DFT results

| compound | symmetry | system | functional | E_strained − E_unstrained [meV per atom] | average in-plane stress (σxx + σyy)/2 (tensile > 0) [GPa] |
|---|---|---|---|---|---|
| Ti4W5 | P-3m1, trigonal | +1% (10-10) biaxial strain | PET-OMAD-S (machine-learned potential) | 1.759 | 1.832 |